{"compound": "Hf2SnS2Se4", "space_group": "P3m1, No. 156", "method": "HSE06+D3(BJ)", "remark": "doubtful: it includes the strain energy of another functional's geometry", "formation energy from the elements [eV/atom]": -1.24}